Simulation summary

DFT (r2SCAN) run on MgAg2SnSe4 (No. 111), uniaxial strain ∥ [001]: -3% finished: ⟨ε_⊥⟩ = 1.267 %